DFT results

GGA-PBEsol predicts that Mo2Co5Rh in Amm2 has a magnetization M of 0.20 μ_B/atom.
HSE06 hybrid DFT predicts that Sc2Se2Te in Immm (+1% biaxial strain in the (001) plane) has an electron effective mass of 0.53 m0.
SevenNet-l3i5 (machine-learned potential) gives PbPdSe2O6 in C2/c (remark: without LO-TO splitting) a highest Γ-point phonon frequency of 786 cm⁻¹.
HSE06 hybrid DFT gives Mg<sub>2</sub>NiAl in P6<sub>3</sub>/mmc (uniaxially strained by +1.5% along [1-100]) a DOS near E<sub>F</sub> (about ±0.2 eV) of 0.263 states/eV per atom, a strain energy per atom of 0.832 meV atom⁻¹ and a uniaxial stress (tension positive) of 1.357 GPa.
GGA-PBEsol gives CaMnAs<sub>2</sub> in I4/mmm (external pressure of 1.5 GPa) a volume of 19.0 Å^3/atom.
MACE-MPA-0 (machine-learned potential) predicts that MnNi2Al5 in I4/mmm has a volume of 13.3 Å^3/atom.
DFT-LDA predicts that AuAlO<sub>2</sub> in I-42d (with the lattice vectors of AgAlO<sub>2</sub>) has a computed bandgap energy of 0.00 eV.
HSE06 hybrid DFT gives NaSrHgBi in F-43m ((001) in-plane biaxial strain of -3%) a computed bandgap energy of 0.54 eV.
HSE06 hybrid DFT gives Zr<sub>6</sub>SiSb<sub>2</sub> in P-62m (remark: without LO-TO splitting) a highest Γ-point phonon frequency of 430 cm⁻¹.
N12 gives In3AlAs2Sb2 in Pmm2 an incompressibility of 50 GPa.
r2SCAN meta-GGA gives ScCr<sub>4</sub>C<sub>4</sub> in I4/m (external pressure of 2 GPa) a volume of 10.2 Å^3/atom.
BEEF-vdW gives U<sub>2</sub>Co<sub>3</sub>Si in P6<sub>3</sub>/mmc ((0001) in-plane biaxial strain of +1.2%) a magnetization M of 0.28 μ_B/atom.